In1 Pd3 Sn2 (No. 191), P6/mmm order with 30% unlike pairs by r2SCAN-L (remark: doubtful: it includes the strain energy of another functional's geometry) → energy relative to the P6/mmm order with 60% unlike pairs 25.59 meV/atom